{"compound": "Mg4P6ON12", "space_group": "I-43m", "method": "r2SCAN", "net magnetization [μ_B/atom]": 0.00}
{"compound": "Ag2SnTe3", "space_group": "Cmc21", "method": "r2SCAN+rVV10", "K0 [GPa]": 43}
{"compound": "InSb (indium antimonide)", "space_group": "Pbam, #55", "system": "carriers: holes, per-atom: 0.05", "method": "r2SCAN", "r2SCAN-calculated critical temperature for superconductivity at a hole doping level of 0.05 per atom [K]": 0.0, "superconducting critical temperature Tc at a hole doping of 0.05 per atom (anisotropic theory, r2SCAN) [K]": 0.0, "electron-phonon coupling strength calculated with r2SCAN at a hole concentration of 0.05 per atom": 0.22, "ω_log (r2SCAN, 0.05 holes/atom) [meV]": 7.7, "lab value": "InSb (like A5): superconducting temperature = 4.8 K (quenched from 170 kbar into liquid nitrogen)"}
{"compound": "MnFeNi₂B₄", "space_group": "Pmm2, #25", "system": "pair: Fe Ni", "method": "PET-OMATPES scaled to r2SCAN, in a cluster expansion on structures that the potential relaxed and DFT didn't", "DFT-scaled disordering temperature from a machine-learning potential's cluster expansion [K]": 1010, "proportion of anti-site defects at 1000 K (MLIP-based CE, DFT-scaled) [%]": 26.5, "chemical ordering energy from a cluster expansion fitted to a machine-learning potential and rescaled to DFT [meV per atom]": 21}
{"compound": "SnSe (tin monoselenide)", "space_group": "R3m, #160", "method": "HSE06", "calculated Eg^dir [eV]": 0.32, "theoretical density [g/cm3]": 5.90, "energy relative to the most stable decomposition products [meV per atom]": 40, "lab value": "SnSe (Pnma): smallest direct gap = 1.3 eV (bulk), density = 6.13 g/cm³"}
{"compound": "VMnCo₄Ge₂", "space_group": "R3̄m, #166", "method": "r2SCAN", "atomic volume [Å^3/atom]": 11.7}
{"compound": "kappa-gallium(III) oxide", "method": "r2SCAN", "clamped-ion permittivity ε∞ computed with the r2SCAN functional": 3.88, "lab value": "Ga2O3 (C2/m): electronic permittivity = 3.61"}
{"compound": "pyrite-type ruthenium disulfide", "system": "temperature: 600, bands: hse06, doping: 21", "method": "Boltzmann transport at a constant relaxation time (r2SCAN's bands fitted to HSE06's, with spin-orbit coupling)", "power factor S²σ at optimal hole doping at 600 K for a relaxation time of 10 fs [μW/(cm K²)]": 87.0, "(S²σ)_max for hole doping along the highest-PF axis (CRTA, τ = 10 fs, T = 600 K) [μW/(cm K²)]": 87.0, "peak σS² along the most favourable axis relative to σS² along the least favourable axis at equal p-type doping (600 K)": 1.0}
{"compound": "(210) TlFeOF₂ surface", "space_group": "P4/mmm, #123", "method": "r2SCAN+U", "surface energy γ [J m⁻²]": 0.36}
{"compound": "RuAsTe", "space_group": "P2₁/c, #14", "method": "HSE06", "calculated bandgap energy [eV]": 0.75}
{"compound": "CsIn₂Sb₂", "space_group": "I4/mmm, #139", "method": "r2SCAN+rVV10", "atomic volume [Å^3/atom]": 36.9}
{"compound": "(101) ordered Zr₀.₂₅Ti₀.₇₅O₂ surface", "space_group": "P2, #3", "method": "r2SCAN", "surface energy γ [J m⁻²]": 1.53}